- CH3C(CH)OH* → CH3C(CH)O* + H* on the Al-terminated RuAl(100) surface: harmonic transition-state theory on RPBE//rev-vdW-DF2 200 °C forward rate constant, log10(k/s⁻¹) 9.1, 300 °C forward rate constant, log10(k/s⁻¹) 9.7, 400 °C forward rate constant, log10(k/s⁻¹) 10.1, log10 kb (s⁻¹ per site, unit coverages) at 300 °C 0.3
- surface reaction CHCHCHCHC(C)O* + O* ⟶ CCHCHCHC(C)O* + OH* on the Ir(211) slab: harmonic transition-state theory on RPBE//rev-vdW-DF2 (remark: a much lower path may exist) log10 k_fwd (s⁻¹ per site, unit coverages) at 200 °C -6.6, log10 k_fwd (s⁻¹ per site, unit coverages) at 300 °C -3.2, log10 k_fwd (s⁻¹ per site, unit coverages) at 400 °C -0.8, log10 kb (s⁻¹ per site, unit coverages) at 300 °C -0.8
- the reaction SiBrCl3* → SiCl3* + Br* on Si/Ti-terminated C54-TiSi2(131) (axes a < b < c): harmonic transition-state theory on rev-vdW-DF2 (remark: this method missed its lab check on barriers; no saddle was found on the path) 200 °C forward rate constant, log10(k/s⁻¹) 12.8, 300 °C forward rate constant, log10(k/s⁻¹) 12.9, 400 °C forward rate constant, log10(k/s⁻¹) 13.0, log10 kb (s⁻¹ per site, unit coverages) at 300 °C -9.2, log10 of the reaction probability per gas-surface collision at 300 °C 0.0
- surface reaction CHCHO* + O* ⟶ CCHO* + OH* on the Mo(321) slab: harmonic transition-state theory on optB88-vdW//rev-vdW-DF2 (remark: the same calculation in rev-vdW-DF2 missed its lab check on barriers) log10 k_fwd (s⁻¹ per site, unit coverages) at 200 °C 1.0, log10 k_fwd (s⁻¹ per site, unit coverages) at 300 °C 3.0, log10 k_fwd (s⁻¹ per site, unit coverages) at 400 °C 4.5, log10 kb (s⁻¹ per site, unit coverages) at 300 °C 4.4